Computed values

At the MACE-MPA-0 (machine-learned potential) level, the (001) surface of NaSO2 (space group P2/c) (5.8 Å film) shows a specific surface energy of 0.18 J m⁻².

At the r2SCAN+SOC level, the (100) surface of Tl₂ZnF₄ (thallium zinc fluoride) (space group No. 139) (4.1 Å film) shows a specific surface energy of 0.28 J m⁻².

According to MS1, the (100) surface of SrScSn (space group P4/nmm) (11.9 Å film) (remark: doubtful: it includes the strain energy of another functional's geometry) has a specific surface energy of 0.88 J m⁻².

According to GGA-PBEsol, the (100) surface of Hf₄NbC₅ (hafnium niobium carbide) (space group No. 87) (7.2 Å film) has a specific surface energy of 2.73 J m⁻².

At the sX-LDA level, the (100) surface of CsBr2 (space group I4/mmm) (12.2 Å film) (remark: doubtful: it includes the strain energy of another functional's geometry) shows a specific surface energy of 0.22 J m⁻².

At the PET-OMAD-S (machine-learned potential) level, the (010) surface of Ta-Mo compound Ta₃Mo (space group No. 11) (9.2 Å film) shows a specific surface energy of 2.73 J m⁻².

According to r2SCAN meta-GGA, the Ta₂CN(110) surface (space group No. 36) (8.2 Å film) has a specific surface energy of 2.91 J m⁻².

According to MEAM (force field), the (100) surface of Pt-Ni compound PtNi₈ (space group No. 139) (3.7 Å film) has a specific surface energy of 1.77 J m⁻².